{"formula": "AgZn₆Ga", "sg": "Amm2", "xc": "r2SCAN", "electrons per atom (filled shells, Ga 4p)": 3.3, "band centre from the Fermi level (filled shells, Ga 4p) [eV]": -4.03}
{"formula": "Ca₁₉In₈N₇", "sg": "Fm3̄m", "xc": "r2SCAN", "electrons per atom (filled shells, In 5s)": 1.4, "band centre from the Fermi level (filled shells, In 5s) [eV]": -5.42, "electrons per atom (filled shells, In 5p)": 2.9, "band centre from the Fermi level (filled shells, In 5p) [eV]": -1.92, "electrons per atom (filled shells, N 2p)": 4.9, "band centre from the Fermi level (filled shells, N 2p) [eV]": -2.33}
{"formula": "Mn₂VGa", "sg": "Fm3̄m", "xc": "r2SCAN", "electrons per atom (filled shells, Mn 3d)": 5.7, "band centre from the Fermi level (filled shells, Mn 3d) [eV]": -2.77, "electrons per atom (filled shells, V 3d)": 3.9, "band centre from the Fermi level (filled shells, V 3d) [eV]": -2.03, "electrons per atom (filled shells, Ga 4s)": 1.3, "band centre from the Fermi level (filled shells, Ga 4s) [eV]": -7.58}
{"formula": "SrMgCu₂Zn", "sg": "Imm2", "xc": "r2SCAN", "electrons per atom (filled shells, Cu 3d)": 9.9, "band centre from the Fermi level (filled shells, Cu 3d) [eV]": -2.94, "electrons per atom (filled shells, Zn 3d)": 10, "band centre from the Fermi level (filled shells, Zn 3d) [eV]": -7.48}
{"formula": "ordered Na₁.₅Li₀.₅CeS₃", "sg": "C2/m", "xc": "r2SCAN", "electrons per atom (filled shells, Ce 5d)": 2.2, "electrons per atom (filled shells, Ce 4f)": 1.0, "band centre from the valence band top (filled shells, Ce 4f) [eV]": -0.44, "electrons per atom (filled shells, S 3p)": 4.8, "band centre from the valence band top (filled shells, S 3p) [eV]": -1.05}
{"formula": "Tl₂ZnGeCl₆", "sg": "R3̄", "xc": "r2SCAN+rVV10", "electrons per atom (filled shells, Tl 6s)": 2.0, "band centre from the valence band top (filled shells, Tl 6s) [eV]": -3.74, "electrons per atom (filled shells, Tl 6p)": 0.7, "electrons per atom (filled shells, Zn 3d)": 10, "band centre from the valence band top (filled shells, Zn 3d) [eV]": -6.32, "electrons per atom (filled shells, Ge 4s)": 1.9}
{"formula": "C₁₇H₁₆N₂O₄S", "sg": "P1̄", "xc": "r2SCAN+rVV10", "electrons per atom (filled shells, N 2p)": 3.4, "band centre from the valence band top (filled shells, N 2p) [eV]": -5.41, "electrons per atom (filled shells, S 3p)": 3.7, "band centre from the valence band top (filled shells, S 3p) [eV]": -4.07}
{"formula": "BaTeF", "sg": "C2/m", "xc": "r2SCAN+rVV10", "electrons per atom (filled shells, F 2p)": 5.7, "band centre from the valence band top (filled shells, F 2p) [eV]": -4.80}
{"formula": "Ti2VCuN", "sg": "P4/mmm", "xc": "r2SCAN", "electrons per atom (filled shells, N 2p)": 4.2, "band centre from the Fermi level (filled shells, N 2p) [eV]": -5.74}
{"formula": "C₁₃H₁₃NO₄", "sg": "P1̄", "xc": "r2SCAN+rVV10", "electrons per atom (filled shells, N 2p)": 3.0, "band centre from the valence band top (filled shells, N 2p) [eV]": -6.70}
{"formula": "NiRhCm2O6", "sg": "P21/c", "xc": "r2SCAN+U", "electrons per atom (filled shells, Cm 5f)": 7.1, "band centre from the Fermi level (filled shells, Cm 5f) [eV]": -1.49, "electrons per atom (filled shells, O 2p)": 4.9, "band centre from the Fermi level (filled shells, O 2p) [eV]": -3.52}
{"formula": "Ba2NiPt6P", "sg": "R-3m", "xc": "r2SCAN", "electrons per atom (filled shells, Ba 5p)": 6.0, "band centre from the Fermi level (filled shells, Ba 5p) [eV]": -13.31, "electrons per atom (filled shells, Ni 3d)": 8.7, "band centre from the Fermi level (filled shells, Ni 3d) [eV]": -1.84, "electrons per atom (filled shells, Pt 5d)": 9.1, "band centre from the Fermi level (filled shells, Pt 5d) [eV]": -3.14}
{"formula": "Mn₆Rh₅Pt", "sg": "Immm", "xc": "r2SCAN", "electrons per atom (filled shells, Mn 3d)": 5.5, "band centre from the Fermi level (filled shells, Mn 3d) [eV]": -2.78, "electrons per atom (filled shells, Rh 4d)": 8.5, "band centre from the Fermi level (filled shells, Rh 4d) [eV]": -2.57, "electrons per atom (filled shells, Pt 5d)": 9.1, "band centre from the Fermi level (filled shells, Pt 5d) [eV]": -3.77}
{"formula": "Na₃CuAs₃", "sg": "C2/m", "xc": "r2SCAN", "electrons per atom (filled shells, Cu 3d)": 9.7, "band centre from the Fermi level (filled shells, Cu 3d) [eV]": -2.78, "electrons per atom (filled shells, As 4s)": 1.7, "band centre from the Fermi level (filled shells, As 4s) [eV]": -10.85, "electrons per atom (filled shells, As 4p)": 4.0, "band centre from the Fermi level (filled shells, As 4p) [eV]": -2.89}
{"formula": "RbCoSbF₆", "sg": "P3", "xc": "r2SCAN+U", "electrons per atom (filled shells, Sb 5p)": 1.1, "band centre from the valence band top (filled shells, Sb 5p) [eV]": -4.75, "electrons per atom (filled shells, F 2p)": 5.7, "band centre from the valence band top (filled shells, F 2p) [eV]": -3.90}
{"formula": "LaCoIrSn2", "sg": "P4/nmm", "xc": "r2SCAN", "electrons per atom (filled shells, Ir 5d)": 8.1, "band centre from the Fermi level (filled shells, Ir 5d) [eV]": -2.67, "electrons per atom (filled shells, Sn 5s)": 1.4, "band centre from the Fermi level (filled shells, Sn 5s) [eV]": -7.85, "electrons per atom (filled shells, Sn 5p)": 2.8, "band centre from the Fermi level (filled shells, Sn 5p) [eV]": -3.17}
{"formula": "Ba₃Pd₃Pt", "sg": "C2/m", "xc": "r2SCAN", "electrons per atom (filled shells, Ba 5p)": 6.0, "band centre from the Fermi level (filled shells, Ba 5p) [eV]": -13.71, "electrons per atom (filled shells, Pd 4d)": 9.6, "band centre from the Fermi level (filled shells, Pd 4d) [eV]": -2.46, "electrons per atom (filled shells, Pt 5d)": 9.4, "band centre from the Fermi level (filled shells, Pt 5d) [eV]": -2.51}
{"formula": "K₂ThSeS₂", "sg": "C2/m", "xc": "r2SCAN+rVV10", "electrons per atom (filled shells, K 3p)": 6.0, "band centre from the valence band top (filled shells, K 3p) [eV]": -12.47, "electrons per atom (filled shells, Th 6d)": 2.3, "electrons per atom (filled shells, Th 5f)": 0.6, "band centre from the valence band top (filled shells, Th 5f) [eV]": -0.61, "electrons per atom (filled shells, Se 4p)": 4.9}
{"formula": "Cs₅NbO₄F₂", "sg": "Amm2", "xc": "r2SCAN+rVV10", "electrons per atom (filled shells, Cs 5p)": 5.9, "band centre from the valence band top (filled shells, Cs 5p) [eV]": -6.73, "electrons per atom (filled shells, Nb 4d)": 2.8, "band centre from the valence band top (filled shells, Nb 4d) [eV]": -2.11, "electrons per atom (filled shells, O 2p)": 5.0, "band centre from the valence band top (filled shells, O 2p) [eV]": -1.03}
{"formula": "Ni₁₅AlGe₄", "sg": "P4/mmm", "xc": "r2SCAN", "electrons per atom (filled shells, Ge 4p)": 3.0, "band centre from the Fermi level (filled shells, Ge 4p) [eV]": -4.98}
{"formula": "C13H15NO5", "sg": "P-1", "xc": "r2SCAN+rVV10", "electrons per atom (filled shells, C 2p)": 2.6, "band centre from the valence band top (filled shells, C 2p) [eV]": -5.53, "electrons per atom (filled shells, H 1s)": 0.7, "band centre from the valence band top (filled shells, H 1s) [eV]": -5.58, "electrons per atom (filled shells, O 2p)": 4.2, "band centre from the valence band top (filled shells, O 2p) [eV]": -4.46}
{"formula": "Y₁₀Sb₃Te₃", "sg": "P6̄2m", "xc": "r2SCAN+rVV10", "electrons per atom (filled shells, Y 4d)": 2.3, "band centre from the Fermi level (filled shells, Y 4d) [eV]": -2.00, "electrons per atom (filled shells, Sb 5s)": 1.5, "band centre from the Fermi level (filled shells, Sb 5s) [eV]": -10.08, "electrons per atom (filled shells, Sb 5p)": 3.7, "band centre from the Fermi level (filled shells, Sb 5p) [eV]": -3.24}
{"formula": "La₂(HPO₃)₃", "sg": "Pnma", "xc": "r2SCAN", "electrons per atom (filled shells, P 3p)": 1.4, "band centre from the valence band top (filled shells, P 3p) [eV]": -4.82, "electrons per atom (filled shells, O 2p)": 4.9, "band centre from the valence band top (filled shells, O 2p) [eV]": -2.21}
{"formula": "Ca2Cu6Sb5", "sg": "I4/mmm", "xc": "r2SCAN", "electrons per atom (filled shells, Cu 3d)": 9.8, "band centre from the Fermi level (filled shells, Cu 3d) [eV]": -3.42, "electrons per atom (filled shells, Sb 5s)": 1.7, "band centre from the Fermi level (filled shells, Sb 5s) [eV]": -10.32, "electrons per atom (filled shells, Sb 5p)": 4.2, "band centre from the Fermi level (filled shells, Sb 5p) [eV]": -3.81}
{"formula": "Nb2VW", "sg": "Fm-3m", "xc": "r2SCAN", "electrons per atom (filled shells, Nb 4d)": 4.3, "band centre from the Fermi level (filled shells, Nb 4d) [eV]": -2.10, "electrons per atom (filled shells, V 3d)": 3.8, "band centre from the Fermi level (filled shells, V 3d) [eV]": -1.53, "electrons per atom (filled shells, W 5d)": 5.0, "band centre from the Fermi level (filled shells, W 5d) [eV]": -2.04}
{"formula": "K₂BiSi₃O₉", "sg": "R3", "xc": "r2SCAN", "electrons per atom (filled shells, Si 3p)": 0.9, "band centre from the valence band top (filled shells, Si 3p) [eV]": -5.30, "electrons per atom (filled shells, O 2p)": 5.1, "band centre from the valence band top (filled shells, O 2p) [eV]": -3.56}
{"formula": "Ti3Ir2Au", "sg": "P4/mmm", "xc": "r2SCAN", "electrons per atom (filled shells, Ti 3d)": 2.8, "band centre from the Fermi level (filled shells, Ti 3d) [eV]": -2.49, "electrons per atom (filled shells, Ir 5d)": 7.9, "band centre from the Fermi level (filled shells, Ir 5d) [eV]": -3.75, "electrons per atom (filled shells, Au 5d)": 9.6, "band centre from the Fermi level (filled shells, Au 5d) [eV]": -5.28}
{"formula": "Ca₂ZnP₂", "sg": "P2₁/c", "xc": "r2SCAN", "electrons per atom (filled shells, Zn 3d)": 10, "band centre from the valence band top (filled shells, Zn 3d) [eV]": -7.21, "electrons per atom (filled shells, P 3p)": 4.9, "band centre from the valence band top (filled shells, P 3p) [eV]": -1.99}
{"formula": "Sc₁₂PdIn₃", "sg": "P4/mmm", "xc": "r2SCAN", "electrons per atom (filled shells, In 5p)": 2.9, "band centre from the Fermi level (filled shells, In 5p) [eV]": -1.86}
{"formula": "La₅Ga₂Bi", "sg": "I4/mcm", "xc": "r2SCAN", "electrons per atom (filled shells, La 5d)": 2.1, "band centre from the Fermi level (filled shells, La 5d) [eV]": -1.49, "electrons per atom (filled shells, La 4f)": 0.1, "band centre from the Fermi level (filled shells, La 4f) [eV]": -0.99, "electrons per atom (filled shells, Ga 4s)": 1.2, "band centre from the Fermi level (filled shells, Ga 4s) [eV]": -5.77}
{"formula": "Hf2ZrSe", "sg": "Cmcm", "xc": "r2SCAN", "electrons per atom (filled shells, Hf 5d)": 3.2, "band centre from the Fermi level (filled shells, Hf 5d) [eV]": -2.08, "electrons per atom (filled shells, Zr 4d)": 3.1, "band centre from the Fermi level (filled shells, Zr 4d) [eV]": -1.87, "electrons per atom (filled shells, Se 4p)": 4.3, "band centre from the Fermi level (filled shells, Se 4p) [eV]": -6.12}
{"formula": "RbFe₂PdCl₈", "sg": "C2/m", "xc": "r2SCAN+U+rVV10", "electrons per atom (filled shells, Cl 3p)": 5.5, "band centre from the valence band top (filled shells, Cl 3p) [eV]": -3.34}